Calculated properties

unsaturated bond on a Ga atom bonded to three As atoms, close to the interface of HfO2 on GaAs(110), 1.0 Å into the GaAs from interface 1, the upper (110) face of GaAs against HfO2, total charge 0, reaction: Ga• + H2O → Ga-OH + H; DFT-r2SCAN (remark: one path at one site in one model; the released atom ends up bonded, not free; may include a change elsewhere in the stack; not checked against measurements); energy of the transition state with respect to the neutral dangling bond plus free H2O: 0.58 eV; ΔE_FS vs. DB⁰ + H2O(g): -0.56 eV